First-principles data

r²SCAN+D3(BJ)-ATM predicts that SrCaAl₄O₈ (F4̄3m) has a lowest optical phonon at the zone centre (negative if imaginary) of 178.2 cm⁻¹, a mean electronic relative permittivity of 3.209, a long-wavelength refractive index (mean over directions) of 1.791 and a birefringence (extraordinary less ordinary index) of 0.000.
rVV10 gives ZrW₂S₅Se (Cm) ((001)-plane biaxial strain: +0.75%) a lowest optical phonon at the zone centre (negative if imaginary) of 52.30 cm⁻¹.
optB88-vdW predicts that copper(II) oxide (CuO) (P4₂/mmc) has a lowest optical phonon at the zone centre (negative if imaginary) of 175.8 cm⁻¹.
GGA-PBEsol predicts that AgZn₃InTe₅ (P1) has a lowest optical phonon at the zone centre (negative if imaginary) of 32.06 cm⁻¹.
HSE06+D3(BJ) predicts that Sc₄Se₃SCl₄ (Fmm2) has a lowest optical phonon at the zone centre (negative if imaginary) of 83.13 cm⁻¹.
MACE-MPA-0 (machine-learned potential) gives BaNiBiO₆ (P312) a lowest optical phonon at the zone centre (negative if imaginary) of 77.96 cm⁻¹.
r²SCAN predicts that NaAg₂InCl₆ (R3) ((0001)-plane biaxial strain: -3%) has a lowest optical phonon at the zone centre (negative if imaginary) of 42.66 cm⁻¹, a mean electronic relative permittivity of 3.405 and a long-wavelength refractive index (mean over directions) of 1.845.
PET-OMAD-S+D3(BJ) (machine-learned potential) gives KRbNa₂S₂ (P4mm) a lowest optical phonon at the zone centre (negative if imaginary) of 83.72 cm⁻¹.
WC predicts that HgTe (F-43m) (-1.2% biaxial strain in the (001) plane) has a lowest optical phonon at the zone centre (negative if imaginary) of 130.0 cm⁻¹.
PBEsol+U+SOC gives Hg₄SSe₂Te (P4̄m2) (keeping the Cd₄SSe₂Te lattice) a lowest optical phonon at the zone centre (negative if imaginary) of 13.82 cm⁻¹.
HSE gives SiGe (P3m1) (under 3 GPa) a lowest optical phonon at the zone centre (negative if imaginary) of 61.11 cm⁻¹.
PET-OMat-S (machine-learned potential) predicts that V₂Co₃ (I4/mmm) has a lowest optical phonon at the zone centre (negative if imaginary) of 96.35 cm⁻¹.
PET-OMat-S (machine-learned potential) gives MgCd₂HgS₄ (I4̄2m) a lowest optical phonon at the zone centre (negative if imaginary) of 42.89 cm⁻¹.
GGA-PBEsol predicts that MgPbSn₂Te₄ (P2/m) ((001)-plane biaxial strain: +3%) has a lowest optical phonon at the zone centre (negative if imaginary) of 27.79 cm⁻¹.
GGA-PBEsol gives NaPtPS₄ (I4/mcm) a lowest optical phonon at the zone centre (negative if imaginary) of 54.00 cm⁻¹, a mean electronic relative permittivity of 5.619 and a long-wavelength refractive index (mean over directions) of 2.370.
SevenNet-l3i5 (machine-learned potential) gives KCuTe (Cmcm) (remark: doubtful: it relaxed to a cell whose proportions differ from the given one's by over 8%) a lowest optical phonon at the zone centre (negative if imaginary) of 32.64 cm⁻¹.
r²SCAN gives Mg2CdHgSe4 (Pm) (+1% biaxial strain in the (100) plane) a lowest optical phonon at the zone centre (negative if imaginary) of 20.90 cm⁻¹.
r²SCAN gives Na₂TaBiO₆ (R3) ((0001)-plane biaxial strain: -1.6%) a lowest optical phonon at the zone centre (negative if imaginary) of 107.6 cm⁻¹, a mean electronic relative permittivity of 5.008, a long-wavelength refractive index (mean over directions) of 2.238 and a birefringence (extraordinary less ordinary index) of 0.054.
GGA-PBEsol predicts that Li₂TlAsI₆ (R3̄) has a lowest optical phonon at the zone centre (negative if imaginary) of 33.40 cm⁻¹, a mean electronic relative permittivity of 6.157 and a long-wavelength refractive index (mean over directions) of 2.481.
MACE-MPA-0 (machine-learned potential) gives KGaH (R-3m) a lowest optical phonon at the zone centre (negative if imaginary) of 110.1 cm⁻¹.
rev-vdW-DF2 gives CS2 (Cmce) (at 1.5 GPa) a lowest optical phonon at the zone centre (negative if imaginary) of 56.51 cm⁻¹.
rVV10 gives Sc₃BiSeTe₅ (Cm) a lowest optical phonon at the zone centre (negative if imaginary) of 42.08 cm⁻¹.
GGA-PBEsol gives TaPt2 (Immm) (at 6 GPa) a lowest optical phonon at the zone centre (negative if imaginary) of 114.7 cm⁻¹.
rev-vdW-DF2 gives GaBNAs (P6̄m2) a lowest optical phonon at the zone centre (negative if imaginary) of 26.64 cm⁻¹.
r²SCAN predicts that CaTiPt₂Sn (I4̄m2) (keeping the CaTiPt₂Al lattice) has a lowest optical phonon at the zone centre (negative if imaginary) of 83.94 cm⁻¹.
PBE0 gives Ba₂MnTeO₆ (Fm3̄m) ((001)-plane biaxial strain: -0.75%) (remark: not the ground state) a lowest optical phonon at the zone centre (negative if imaginary) of 94.81 cm⁻¹.
GGA-PBEsol gives indium(III) phosphide (InP) (I4/m) (under 1 GPa) a lowest optical phonon at the zone centre (negative if imaginary) of 41.79 cm⁻¹.
optB88-vdW gives NaInTe₂ (I4̄2d) a lowest optical phonon at the zone centre (negative if imaginary) of 34.34 cm⁻¹.
SOGGA predicts that In2GaAsPSb (Cm) (+2.25% shear strain between [100] and [010]) has a lowest optical phonon at the zone centre (negative if imaginary) of 43.40 cm⁻¹.
GGA-PBEsol gives In₄GaP₅ (Imm2) a lowest optical phonon at the zone centre (negative if imaginary) of 55.84 cm⁻¹.
PET-OMAD-S (machine-learned potential) gives MgLi₄P₂ (P4₂/mnm) a lowest optical phonon at the zone centre (negative if imaginary) of -49.24 cm⁻¹.
PET-OMat-S (machine-learned potential) gives LaPd₂Cd (R3̄m) a lowest optical phonon at the zone centre (negative if imaginary) of 68.68 cm⁻¹.